Calculated properties

When orthorhombic CoFePt2 (Imm2) is calculated with r²SCAN (remark: doubtful: it includes the strain energy of another functional's geometry), the formation energy is -0.15 eV per atom. When monoclinic AlLaSiO5 (C2/c) is calculated with MACE-MPA-0 (machine-learned potential), the formation energy is -3.30 eV per atom. When tetragonal Bi3AgAs2Te2 (P-4m2) is calculated with revTPSS (remark: doubtful: it includes the strain energy of another functional's geometry), the formation energy is 0.17 eV per atom. When monoclinic RuBaN3 (C2/m) is calculated with PBEsol, the formation energy is -0.30 eV per atom. We ran AM05 on tetragonal VGe2 (I4/mmm) (remark: doubtful: it includes the strain energy of another functional's geometry) and found that its formation energy is -0.23 eV per atom. When IrOBr (Pmmn) is calculated with PBEsol (remark: doubtful: it includes the strain energy of another functional's geometry), the formation energy is -0.29 eV per atom. We ran WC on AlP (P63/mmc) and found that its formation energy is -0.34 eV per atom. Experimentally, AlP (F-43m) has a formation enthalpy of -166.5 kJ/mol (single crystal, 298 K). When tetragonal Zn2Mn (P4/mmm) is calculated with r²SCAN (remark: not the ground state; doubtful), the formation energy is 0.11 eV per atom. When monoclinic GeWSSe3 (Pm) is calculated with r2SCAN+rVV10, the formation energy is -0.34 eV per atom. We ran PET-OMat-S (machine-learned potential) on orthorhombic AlGaPAs (Pmm2) and found that its formation energy is -0.46 eV per atom. We ran HSE06 on rhombohedral CdNaI3 (R-3) (remark: doubtful: it includes the strain energy of another functional's geometry) and found that its formation energy is -1.02 eV per atom. When monoclinic Ga5NiCoLa (C2/m) is calculated with HSE06 (remark: doubtful: it includes the strain energy of another functional's geometry), the formation energy is -0.48 eV per atom.